| formula | space group | theory | result |
|---|---|---|---|
| GaSb4F13 | I-4 | r²SCAN | electron density of states mass 1.9 m_e; effective density of conduction states at 300 K 6.3e+19 per cm³; distance to the next conduction band 0.21 eV; hole mass 18 m_e; hole density of states mass 9.6 m_e; effective density of valence states at 300 K 7.5e+20 per cm³ |
| BaAgGe | Pmma | r²SCAN | interband ε2 (0.5 eV) 16; interband ε2 (0.75 eV) 17; interband ε2 (1 eV) 10; interband ε2 (1.25 eV) 13; interband ε2 (1.5 eV) 11; interband ε2 (2 eV) 10 |
| Ga4O9B2 | No. 12 | r²SCAN | electron density of states mass 0.44 m_e; effective density of conduction states at 300 K 7.2e+18 per cm³; distance to the next conduction band 2.14 eV; hole mass 8.4 m_e; hole density of states mass 8.0 m_e; effective density of valence states at 300 K 5.6e+20 per cm³ |
| MnRbCsBr4 | No. 11 | r2SCAN+U+rVV10 | hole mass (along b) 0.47 m_e; hole mass (along a) 14 m_e |